Crystal & Space group & System & Theory & Calculated bandgap [eV] \\
\hline
Ag6SiMoO8 & R3 & +2.25% (10-10) biaxial strain & PBE & 0.78 \\
GaLuO3 & P63/mmc & +2.25% [0001]/[11-20] shear strain & HSE06@PBE & 4.01 \\